Calculated properties

| crystal | symmetry | case | functional | remark | result |
|---|---|---|---|---|---|
| Ge3C | P63mc | (11-20) surface, 5.5 Å film | DFT (PBE) | - | density of states within about 0.2 eV of the Fermi energy 0.430 states/eV per atom |
| (110)-oriented ordered Zr₀.₅Ti₀.₅Si₂ surface | #22 | 4.2 Å thick | DFT (PBEsol) | doubtful | density of states within about 0.2 eV of the Fermi energy 0.444 states/eV per atom |
| (010)-oriented AlCuNi surface | #8 | 8.2 Å thick | AM05 | - | density of states within about 0.2 eV of the Fermi energy 0.566 states/eV per atom |
| β1-Cu3Al | Fm-3m | (110) surface, 6.2 Å film | DFT (PBE) | - | density of states within about 0.2 eV of the Fermi energy 0.323 states/eV per atom |
| (11-20)-oriented AuNiPdSn surface | #156 | 8.0 Å thick | DFT (PBE) | - | density of states within about 0.2 eV of the Fermi energy 0.572 states/eV per atom |
| WTiC2 | R-3m | (11-20) surface, 9.1 Å film | RPBE | - | density of states within about 0.2 eV of the Fermi energy 0.367 states/eV per atom |
| Fe3MnPtNi | P4mm | (110) surface, 5.4 Å film | DFT (PBEsol) | - | density of states within about 0.2 eV of the Fermi energy 1.182 states/eV per atom; spin polarisation in the vicinity of the Fermi level -47.10 %; largest atomic spin magnetic moment 3.671 μ_B |
| (010)-oriented ordered W₀.₅Mo₀.₅GeSi surface | #8 | 6.6 Å thick | DFT (PBE) | - | density of states within about 0.2 eV of the Fermi energy 0.773 states/eV per atom |